DFT results

Formula; Space group; System; Functional; Remark; Result
TiNiCu2Al8; P422; +2.4% biaxial strain in the (110) plane; DFT-PBEsol; -; "density of states within about 0.4 eV of the Fermi level 0.455 states/eV per atom; energy relative to the unstrained cell 6.723 meV/atom; mean in-plane stress, positive in tension 3.145 GPa"
Te; Cmmm; -; PBE+D3; -; "density of states within about 0.4 eV of the Fermi level 0.590 states/eV per atom; energy relative to the P3121 structure 27.05 meV/atom"
AgMn4O8; R-3m; uniaxial strain ∥ [11-20]: +0.8%; DFT-PBEsol; doubtful; "density of states within about 0.4 eV of the Fermi level 0.329 states/eV per atom; spin polarisation near the Fermi level -95.58 %"
B13C2; R-3m; -; DFT-PBEsol; -; density of states within about 0.4 eV of the Fermi level 0.205 states/eV per atom
PtNi3Ge4; Pmc2_1; -; DFT (LDA); -; density of states within about 0.4 eV of the Fermi level 0.295 states/eV per atom
NaLiTi4O8; F-43m; -; RPBE; -; "density of states within about 0.4 eV of the Fermi level 0.346 states/eV per atom; spin polarisation near the Fermi level 15.15 %; largest spin moment on one atom 0.185 μB"
B2 MnPd; -; +1.5% (001) biaxial strain, out-of-plane dimension fixed; SCAN; -; density of states within about 0.4 eV of the Fermi level 0.479 states/eV per atom
ordered Si3.5Ge1.5C2; Imm2; -1.2% biaxial strain parallel to (001); DFT-PBEsol; -; "density of states within about 0.4 eV of the Fermi level 0.169 states/eV per atom; mean in-plane stress, positive in tension -2.907 GPa"
Zr2TiSnTe8; P2/m; -; DFT-PBEsol; -; density of states within about 0.4 eV of the Fermi level 0.434 states/eV per atom
ZrTaAlC; P-3m1; -; DFT-PBE; -; density of states within about 0.4 eV of the Fermi level 0.363 states/eV per atom
NbTa5C6; P-3m1; -; DFT-PBEsol; -; density of states within about 0.4 eV of the Fermi level 0.309 states/eV per atom
Al2Pt; I4/mcm; cell parameters taken from Al2Cu; DFT-PBEsol; -; density of states within about 0.4 eV of the Fermi level 0.317 states/eV per atom